DFT results

r2SCAN meta-GGA run on tetragonal Al8Ga4PtCoY2 in #139 (remark: doubtful) finished: DOS within ~0.4 eV of EF = 0.273 states/eV per atom